Compound, System, Theory, Remark, CBM depth below vacuum [eV]
Sb2SeTe2, "sheet, +4.8% biaxial strain in its plane", WC, -, 5.15
Bi2SeTe2, 2D sheet, DFT (r2SCAN), doubtful, 4.79
aluminium trichloride, "2D sheet, strained -2% along both in-plane axes", DFT (PBEsol), -, 2.21
gallium monotelluride, 2D sheet, HSE06@PBE, -, 3.49
WSSe, "2D sheet, uniaxially strained by +2% along a shortest lattice vector", vdW-DF-C09, -, 3.82
ZnSnBr6, "2D sheet, strained +2% along both in-plane axes", PW91, -, 5.29
HfTiS2Se2, "sheet, -0.8% biaxial strain in its plane", HSE03, -, 5.32
GaSbSeTe2, "2D sheet, fixed InSbSeTe2 cell", DFT (r2SCAN), doubtful, 4.70
dibismuth tritelluride, "2D sheet, strained +0.5% along both in-plane axes", PBE0@PBE, -, 4.01
WTe2, sheet, HSEsol, -, 3.37
indium(II) sulfide, "2D sheet, εxx = +4.5%, other strain components zero, x ∥ shortest lattice vector", HSE06@PBE, -, 4.45
BiScSeTe2, "sheet, +4.8% uniaxial strain along a shortest lattice vector", DFT (PBE), -, 4.74
tungsten(IV) sulfide, "2D sheet, strained +1.5% along both in-plane axes", DFT (r2SCAN), -, 4.30
ZrSSe, "2D sheet, strained +1% along both in-plane axes", DFT (r2SCAN), doubtful, 5.18
ordered W0.5Mo0.5Te2, 2D sheet, DFT (PBEsol), -, 3.67
Ge2SbScSe5, "2D sheet, strained +2% along both in-plane axes", DFT (r2SCAN), doubtful, 4.35
chromic bromide, "2D sheet, strained +1.5% along both in-plane axes", r²SCAN+rVV10, doubtful, 5.00
VPO3, 2D sheet, DFT (r2SCAN), doubtful, 4.90
ordered Ge0.5Sn0.5I2, 2D sheet, HSE06+D3(BJ), -, 3.79
ordered Mo0.75W0.25SSe, 2D sheet, DFT-LDA, doubtful, 3.80
ordered InTe0.25S0.75, "2D sheet, strained +2% along both in-plane axes", PW91, doubtful, 4.01
SnPtTe4, "2D sheet, strained +3.6% along both in-plane axes", DFT (PBEsol), -, 4.91
ordered W0.5Mo0.5S2, 2D sheet, DFT-LDA, -, 4.13
indium(II) selenide, 2D sheet, HSE06@PBE, -, 4.00
Bi3SbTe6, "sheet, +2% biaxial strain in its plane", DFT (PBEsol), -, 4.72
BiSb3Te6, 2D sheet, SCAN, -, 4.32
ordered W0.5Mo0.5S1.75Se0.25, "2D sheet, strained +2% along both in-plane axes", DFT (PBEsol), doubtful, 4.31
manganese thiophosphate, 2D sheet, DFT (r2SCAN), not the ground state, 4.83
MoSTe, 2D sheet, PW91+SOC, doubtful, 3.47
Sb2OTe2, "2D sheet, strained +0.75% along both in-plane axes", HSE06@PBE, -, 3.49
sodium hexachloroniobate(V), 2D sheet, HSE06@PBE, -, 4.64
CaSn3O4, "2D sheet, strained +2% along both in-plane axes", PBEsol+D3(BJ), doubtful, 2.50